First-principles data

Ag$_2$KCsTe$_2$ (P$\bar{3}$m1) by SevenNet-0+D3(BJ) (machine-learned potential) → bulk modulus B$_0$ 23 GPa
Ga$_3$Al$_3$P$_4$Bi$_2$ (Pmm2) by PET-MAD-S 1.6 (machine-learned potential) → bulk modulus B$_0$ 65 GPa
Nb$_2$MgB$_6$ (P6/mmm) by r2SCAN → bulk modulus B$_0$ 252 GPa
TaIr (P4/mmm) by LDA → bulk modulus B$_0$ 323 GPa
Bi$_4$Ga$_4$CdSe (R3m) by PET-OMAD-S (machine-learned potential) → bulk modulus B$_0$ 42 GPa
Fe$_3$Ru$_3$TiHf$_2$Si$_3$ (Imm2) by PBEsol → bulk modulus B$_0$ 242 GPa
PdY$_2$Ge (Amm2) by MACE-MPA-0 (machine-learned potential) → bulk modulus B$_0$ 76 GPa
Rh$_7$Nb (Fm$\bar{3}$m) by GFN1-xTB (tight binding) → bulk modulus B$_0$ 209 GPa
Al$_3$InN$_3$Sb (Pm) by PBEsol → bulk modulus B$_0$ 71 GPa
Ir$_2$CaSrSi$_2$ (P4mm) by PET-OMat-S (machine-learned potential) → bulk modulus B$_0$ 52 GPa
In4AlAs4Sb (R3m) by PBEsol → bulk modulus B$_0$ 55 GPa
Cd$_2$Sr$_3$BaSb$_4$ (Cm) by SevenNet-0 (machine-learned potential) (remark: doubtful: it relaxed to a cell whose proportions differ from the given one's by over 8%) → bulk modulus B$_0$ 25 GPa
ZrRbKClI$_3$Br$_2$ (P1) by PBE0 → bulk modulus B$_0$ 6 GPa
CuBaTe$_2$ (I$\bar{4}$m2) by PBEsol → bulk modulus B$_0$ 49 GPa
BaAgSn (Imm2) by PBEsol → bulk modulus B$_0$ 44 GPa
La3Zn2Sn2 (Immm) by PBEsol → bulk modulus B$_0$ 59 GPa
Ti$_2$Hf$_2$GeSi (P4mm) by MACE-MPA-0 (machine-learned potential) → bulk modulus B$_0$ 150 GPa
Cd5Be3Se4Te4 (R3m) by MACE-MPA-0 (machine-learned potential) → bulk modulus B$_0$ 46 GPa
Ta$_2$CAs (R3m) by PET-MAD-S 1.6 (machine-learned potential) → bulk modulus B$_0$ 193 GPa
Ag2PtF6 (R-3) by PET-MAD-S 1.6 (machine-learned potential) → bulk modulus B$_0$ 30 GPa
GaAl2As2Sb (Imm2) by BEEF-vdW → bulk modulus B$_0$ 57 GPa
CuNi3Al4 (Cmmm) by PBEsol → bulk modulus B$_0$ 163 GPa
LaGaSe2 (Pm) by MACE-MPA-0 (machine-learned potential) → bulk modulus B$_0$ 54 GPa
NiAuIn (Imma) by MACE-MPA-0 (machine-learned potential) → bulk modulus B$_0$ 93 GPa